First-principles data

| Crystal | Symmetry | Case | Method | Remark | Result |
|---|---|---|---|---|---|
| Al3InN4 | Pmmm | - | r²SCAN | - | V/N 9.5 Å3/atom |
| AlGa3Sb4 | P-43m | - | PET-MAD-S 1.6+D3(BJ) (machine-learned potential) | - | V/N 28.6 Å3/atom |
| Ru2CoPtAl4(110) slab | P4/mmm | t_film = 10.5 Å | PBEsol | - | vacuum work function 4.89 eV |
| CoPtNi2Si4 | P21/m | (001) surface, 7.7 Å film | optB86b-vdW | doubtful: it includes the strain energy of another functional's geometry | γ_surf 1.85 J m-2 |
| Pt3Au2Ag(010) slab | Amm2 | t_film = 8.3 Å | BLYP | doubtful: it includes the strain energy of another functional's geometry | γ_surf 0.90 J m-2 |
| YCu | - | (110) surface slab, ~7 Å thick, outermost Y replaced by Zr | LDA | doubtful | vacuum work function 4.05 eV |
| CuPt-ordered InGaSb2 | - | - | PET-OMat-S+D3(BJ) (machine-learned potential) | - | V/N 31.9 Å3/atom |
| BaSrHf2O6 | Cmmm | - | PBE | - | K0 150 GPa |
| Ge3N4 | I-43d | C substituting for N, 1 in 16 | HSE06@PBE | - | calculated largest energy gap near the Fermi level 2.177 eV; calculated electronic gap between occupied and empty levels 2.177 eV; net spin magnetic moment per cell 1 μB; largest on-site spin moment 0.236 μB |
| Ta2PdSe6 | - | two-dimensional (2D) nanosheet | PBEsol | - | vacuum work function 5.14 eV |
| BaIn4Si3 | P4/mmm | neutral In vacancy, 32-atom cell | PBE | - | average outward relaxation of the first-neighbor shell around the defect 0.059 Å; largest displacement magnitude among host-lattice atoms 0.155 Å |
| CaMgGe2Si2 | R3m | - | PBEsol | - | mean density of states in a window of roughly ±0.4 eV centred on EF 0.223 states/eV per atom |